- AlAu (space group P2_1/m, no. 11), 0.2 at% Al above stoichiometry, axes chosen so that β = 92°: PBEsol + transition-state theory with r2SCAN vibrations (remark: the same calculation in r2SCAN missed its lab check on diffusion in compounds; a lower path may exist) Arrhenius activation energy at 300 °C of the net-transport (not tracer) diffusivity of Au (along b) 1.21 eV, log10 of the net-transport (not tracer) diffusivity of Au in cm²/s at 100 °C (along b) -20.0, log10 of the net-transport (not tracer) diffusivity of Au in cm²/s at 300 °C (along b) -14.6, log10 of the net-transport (not tracer) diffusivity of Au in cm²/s at 400 °C (along b) -13.0